With HSE, we obtain for Hg2 O1 Rb4 (C2/m) a calculated band gap including spin-orbit coupling of 0.00 eV.
Calculations on SrCaPd2Sn4 (Amm2) with r²SCAN yield a calculated band gap including spin-orbit coupling of 0.00 eV.